Task: estimate the CCSD(T)//ωB97X-D3(BJ) result for the gas-phase dissociation Au(PMe3) → Au + PMe3 (remark: not checked against measurements).
Answer: dissociation energy at 0 K 1.39 eV

Q: What does CCSD(T)//ωB97X-D3(BJ) give for the gas-phase dissociation BH2(SMe) → BH2 + SMe (remark: not checked against measurements)?
A: The dissociation energy at 0 K is 4.75 eV.

Q: What does ωB97M-V//ωB97X-D3(BJ) give for the dissociation of gaseous IrCl₃(OH) into IrCl₃ and OH (remark: not checked against measurements)?
A: The dissociation energy at 0 K is 2.38 eV.

Task: estimate the ωB97M-V//ωB97X-D3(BJ) result for the gas-phase dissociation SiCl2(OMe) → SiCl2 + OCH3 (remark: not checked against measurements).
Answer: dissociation energy at 0 K 2.84 eV

Task: estimate the B2GP-PLYP-D3(BJ)//ωB97X-D3(BJ) result for the gas-phase dissociation c-C5HF7 → C5F7 (SMILES FC1=[C]C(F)(F)C(F)(F)C1(F)F) + H (parent molecule: 1,3,3,4,4,5,5-heptafluorocyclopentene) (remark: not checked against measurements).
Answer: dissociation energy at 0 K 5.07 eV

Q: What does CCSD(T)//ωB97X-D3(BJ) give for the dissociation of AlFBr into AlBr and F in the gas phase (remark: not checked against measurements)?
A: The dissociation energy at 0 K is 4.66 eV.

Task: estimate the r²SCAN-D4//ωB97X-D3(BJ) result for the gas-phase dissociation NHtBu → (CH3)2CNH + CH3 (parent molecule: tert-butylaminyl radical) (remark: not checked against measurements).
Answer: dissociation energy at 0 K 0.57 eV

Task: estimate the r²SCAN-D4//ωB97X-D3(BJ) result for P–SiH₃ bond cleavage in gas-phase P(SiH₃) (remark: not checked against measurements).
Answer: dissociation energy at 0 K 2.62 eV

Task: estimate the r²SCAN-D4//ωB97X-D3(BJ) result for the dissociation of NH₂Cl into NH₂ and Cl in the gas phase (remark: not checked against measurements).
Answer: dissociation energy at 0 K 2.45 eV

Task: estimate the ωB97M-V//ωB97X-D3(BJ) result for the dissociation of PtBr₂(CO)₂ into PtBr(CO)₂ and Br in the gas phase (remark: not checked against measurements).
Answer: dissociation energy at 0 K 2.75 eV

Q: What does r²SCAN-D4//ωB97X-D3(BJ) give for the gas-phase dissociation Si(CF3)Cl2 → SiCl2 + CF3 (remark: not checked against measurements)?
A: The dissociation energy at 0 K is 1.81 eV.

Q: What does B2GP-PLYP-D3(BJ)//ωB97X-D3(BJ) give for the dissociation of TaF₄(OH) into TaF₃(OH) and F in the gas phase (remark: not checked against measurements)?
A: The dissociation energy at 0 K is 6.05 eV.

Q: What does CCSD(T)//ωB97X-D3(BJ) give for the gas-phase dissociation TeCl(NEtMe) → TeCl + NEtMe (remark: not checked against measurements)?
A: The dissociation energy at 0 K is 2.03 eV.

Task: estimate the PBE0-D3(BJ)//ωB97X-D3(BJ) result for the dissociation of MnO₂ into MnO and O in the gas phase (remark: not checked against measurements).
Answer: dissociation energy at 0 K 3.85 eV

Task: estimate the PBE0-D3(BJ)//ωB97X-D3(BJ) result for the gas-phase dissociation NbF5 → NbF4 + F (remark: not checked against measurements).
Answer: dissociation energy at 0 K 5.18 eV

Q: What does r²SCAN-D4//ωB97X-D3(BJ) give for the gas-phase dissociation WCl3(NH2) → WCl3 + NH2 (remark: not checked against measurements)?
A: The dissociation energy at 0 K is 3.58 eV.

Q: What does ωB97M-V//ωB97X-D3(BJ) give for the gas-phase dissociation 4-ClC6H4NH2 → C6H4Cl (SMILES Clc1cc[c]cc1) + NH2 (parent molecule: 4-chloroaniline) (remark: not checked against measurements)?
A: The dissociation energy at 0 K is 4.51 eV.

Task: estimate the PBE0-D3(BJ)//ωB97X-D3(BJ) result for the gas-phase dissociation VEtCl3 → VCl3 + C2H5 (remark: not checked against measurements).
Answer: dissociation energy at 0 K 1.63 eV

Task: estimate the CCSD(T)//ωB97X-D3(BJ) result for the gas-phase dissociation CF3CH=CHF → CF3 + CHF=CH (parent molecule: (E)-1,3,3,3-tetrafluoropropene) (remark: not checked against measurements).
Answer: dissociation energy at 0 K 4.79 eV

Q: What does ωB97M-V//ωB97X-D3(BJ) give for the gas-phase dissociation WCp2H → WCp2 + H (remark: not checked against measurements)?
A: The dissociation energy at 0 K is 2.99 eV.

Q: What does PBE0-D3(BJ)//ωB97X-D3(BJ) give for the gas-phase dissociation GeS → Ge + S (remark: not checked against measurements; an atom's spin-orbit lowering may be too small)?
A: The dissociation energy at 0 K is 5.56 eV.

Task: estimate the ωB97M-V//ωB97X-D3(BJ) result for the dissociation of MoO₂F₂ into MoO₂F and F in the gas phase (remark: not checked against measurements).
Answer: dissociation energy at 0 K 5.55 eV

Q: What does r²SCAN-D4//ωB97X-D3(BJ) give for the gas-phase dissociation SH(NMe2) → SH + NMe2 (remark: not checked against measurements)?
A: The dissociation energy at 0 K is 2.26 eV.

Task: estimate the ωB97M-V//ωB97X-D3(BJ) result for the dissociation of CoOBr₂ into CoBr₂ and O in the gas phase (remark: not checked against measurements; unsure, as CCSD(T) disagrees).
Answer: dissociation energy at 0 K 1.37 eV

Task: estimate the ωB97M-V//ωB97X-D3(BJ) result for the gas-phase dissociation SnCp(OH) → Sn(OH) + Cp (remark: not checked against measurements).
Answer: dissociation energy at 0 K 2.64 eV

Task: estimate the CCSD(T)//ωB97X-D3(BJ) result for the dissociation of ZrClBr₂ into ZrClBr and Br in the gas phase (remark: not checked against measurements).
Answer: dissociation energy at 0 K 4.59 eV

Q: What does B2GP-PLYP-D3(BJ)//ωB97X-D3(BJ) give for the dissociation of HfF(OH)₂ into Hf(OH)₂ and F in the gas phase (remark: not checked against measurements)?
A: The dissociation energy at 0 K is 6.66 eV.

Q: What does r²SCAN-D4//ωB97X-D3(BJ) give for the gas-phase dissociation AlH(nBu) → AlH + nBu (remark: not checked against measurements)?
A: The dissociation energy at 0 K is 1.91 eV.

Task: estimate the ωB97M-V//ωB97X-D3(BJ) result for the dissociation of gaseous Ir(CO)₂(NO) into Ir(CO)₂ and NO (remark: not checked against measurements; unsure, as CCSD(T) disagrees).
Answer: dissociation energy at 0 K 1.69 eV

Task: estimate the ωB97M-V//ωB97X-D3(BJ) result for the gas-phase dissociation CF3COMe → CF3 + CH3CO (parent molecule: 1,1,1-trifluoroacetone) (remark: not checked against measurements).
Answer: dissociation energy at 0 K 3.65 eV

Q: What does r²SCAN-D4//ωB97X-D3(BJ) give for the gas-phase dissociation CuH(dmap) → Cu(dmap) + H (dmap: 1-dimethylamino-2-propoxo) (remark: not checked against measurements; the double hybrid and the other functionals disagree)?
A: The dissociation energy at 0 K is 2.68 eV.

Q: What does ωB97M-V//ωB97X-D3(BJ) give for the gas-phase dissociation FeCpH(CO) → FeCp(CO) + H (remark: not checked against measurements)?
A: The dissociation energy at 0 K is 2.29 eV.